{"compound": "YZrCu2Ga2", "space_group": "P-6m2", "method": "DFT-PBEsol", "elastic tensor component C33 [GPa]": 124.6, "elastic tensor component C44 [GPa]": 59.19, "intraband plasma frequency ωp (isotropic average) [eV]": 3.219, "in-plane Drude plasma frequency [eV]": 3.357, "c-axis Drude plasma frequency [eV]": 2.921, "direction-averaged ρλ [10⁻¹⁶ Ω m²]": 15.30}
{"compound": "orthorhombic InAlTe₃", "space_group": "Cmc2₁", "method": "HSE06+D3(BJ)", "computed band gap [eV]": 1.03}